Pt6AuCu5(010) surface (Immm), thickness t = 10.9 Å by EAM (force field) → surface energy 2.61 J/m2
CoPd (R-3m), (0001) surface, 8.4 Å film by MEAM (force field) → surface energy 1.43 J/m2